First-principles data

We ran LDA on Sr₂TiO₄ in the Ruddlesden-Popper structure ((001) film clamped to the lattice of SrVO3, space group I4/mmm, the ideal Ruddlesden-Popper cell's axes a ≤ b) (remark: the same calculation in r2SCAN+rVV10 missed its lab check; r2SCAN+rVV10 missed a lab check of how strain shifts anatase's soft mode) and found that its ω_soft (E ∥ a) is 169 cm^-1, its soft-mode frequency ω_s in the b direction is 169 cm^-1, its c-axis soft-mode frequency is 222 cm^-1, its fraction of the a-axis ionic permittivity due to the soft mode is 0.46, its relative weight of the soft mode in the phonon part of the permittivity (E ∥ b) is 0.46 and its relative contribution of the soft mode to the lattice dielectric constant along c is 0.34.

When a free-standing (010) film of 6 cation layers cut from monoclinic (P21/c) Hf0.5Zr0.5O2 (Hf and Zr in alternate planes, 1×2 cell, bare) is calculated with r2SCAN+rVV10 (remark: this method missed its lab check), the cation layer 1–2 spacing change vs. bulk (layer 1 at surface, avg. of both sides) is -8.0 %, the cation layer 2–3 spacing change vs. bulk (layer 1 at surface, avg. of both sides) is 1.9 % and the cation layer 3–4 spacing change vs. bulk (layer 1 at surface, avg. of both sides) is -0.7 %.

We ran r2SCAN+rVV10 on Zr(NMe2)4 adsorbed on bare Co(0001) (associative (non-dissociative) adsorption at 0.68 nm⁻²) and found that its q_ads (Bader, net) is 0.02 e, its change in work function on adsorption (ΔΦ) is -1.41 eV and its absolute Hirshfeld spin moment of the adsorbate is 0.27 μ_B.

When an O atom (of a hydroxyl; neighbours Zn at 2.04 Å (which has 4 O), Zn at 2.09 Å (5 O), In at 2.15 Å (6 O); H at 0.987 Å; 0.99 Å from the defect) at interstitial H (charge +1; as a hydroxyl; nearest metals Zn at 2.4 Å, Zn at 2.5 Å, Zn at 2.6 Å, In at 2.7 Å and Zn at 2.9 Å) in a-InGaZnO₄ is calculated with r2SCAN (remark: such values missed their lab check; a learned potential made the glass; includes a lasting rearrangement of the glass), the C_Q(¹⁷O) is -5.14 MHz and the electric field gradient asymmetry parameter is 0.62.

We ran ωB97M-V//ωB97X-D3(BJ) on the gas-phase dissociative ionization e⁻ + RhCp(N2) → RhCp⁺ + N2 + 2 e⁻ (remark: not checked against measurements; a ground state's spin is unsure) and found that its thermochemical threshold at 0 K is 7.20 eV.

When N on C's site next to a vacancy of C in 4H-SiC (P63mc) (4H polytype, charge 0, spin 1/2, on the hexagonal site of C and the quasi-cubic site of C, about Cs symmetry, nucleus: C with 4 Si at 1.87 to 1.90 Å, 1.88 Å from the atom with the most spin, mean of 2 alike) is calculated with HSE06, the isotropic HFCC for ¹³C is 23.0 MHz, the b(¹³C) (where A∥ = a + 2b) is 7.26 MHz, the local spin population from Voronoi analysis is 0.068 electrons, the s-orbital spin population in the atom's PAW sphere is 0.004 electrons and the PAW-sphere p spin population of the atom is 0.037 electrons.

When the gas-phase dissociation Hf(MeCp)2⁺ → Hf(MeCp)⁺ + MeCp is calculated with ωB97M-V//ωB97X-D3(BJ) (remark: not checked against measurements; a ground state's spin is unsure; spin-contaminated), the energy of dissociation at 0 K is 5.26 eV.

We ran RPBE//rev-vdW-DF2 on the elementary step CCCCC* + * → CCC* + C2* on Mo(110) and found that its activation energy from the adsorbed reactant is 0.59 eV.